Computed values

compound & symmetry & case & theory & remark & result & experiment \\
\hline
ordered Ge$_{1.5}$Si$_{1.5}$N$_{4}$ & C2 & -3% strain applied along the [001] axis & PET-OMAD-S (machine-learned potential) & - & volume 10 Å^3/atom & - \\
BaSrHf2O6 & Fm-3m & +3% biaxial strain in the (001) plane, other dimensions held & PET-OMAD-S (machine-learned potential) & - & elastic strain energy 29.71 meV per atom; average in-plane normal stress (+ tensile, − compressive) 10.44 GPa & - \\
ZrTi2NiSi4 & Pm & +3% shear strain between [100] and [010] & PET-OMat-S (machine-learned potential) & - & elastic strain energy 2.432 meV per atom; shear stress τ 1.751 GPa & - \\
ordered Nb$_{0.5}$Ta$_{0.5}$Si$_{2}$ & F222 & - & PET-OMat-S (machine-learned potential) & - & enthalpy of formation -0.5 eV per atom & - \\
CuPF4 & Cmmm & at 12 GPa & LDA & - & average DOS within approximately ±0.2 eV of the Fermi level 0.491 states/eV per atom; largest single-site spin moment (m$_{max}$) 0.000 μB & - \\
ordered Hf$_{0.5}$Ti$_{0.5}$N & Cm & - & SevenNet-0 (machine-learned potential) & - & S-wave velocity of the polycrystalline material 3.354 km s⁻¹; elastic Debye temperature θ$_{D}$ 507.3 K & - \\
LiFeGeO$_{4}$ & P6$_{2}$22 & - & r2SCAN & - & magnetic moment 0.2 Bohr magnetons per atom & - \\
A-Gd$_{2}$O$_{3}$ & - & under biaxial strain of +0.5% in the (0001) plane & LDA (VWN) & - & largest single-site spin moment (m$_{max}$) 6.875 μB & - \\
MoPtNi & Imm2 & - & LDA & - & lowest Γ-point phonon frequency excluding acoustic modes (imaginary reported as negative) 151.3 cm⁻¹ & - \\
BiSb$_{3}$Se$_{2}$Te$_{4}$ & Cm & +2.25% strain applied along the [010] axis & rev-vdW-DF2 & - & volume 33 Å^3/atom & - \\
L10 NiCu & P4/mmm & -1% uniaxial strain along [110] & LDA & doubtful & average DOS within approximately ±0.2 eV of the Fermi level 1.075 states/eV per atom & - \\
WS$_{2}$ & P6$_{3}$/mmc & +1% strain applied along the [11-20] axis & PBE+D3(BJ) & - & calculated band gap 0.9 eV & unstrained WS2 (2H, P63/mmc): band gap = 1.4 eV (bulk, indirect) \\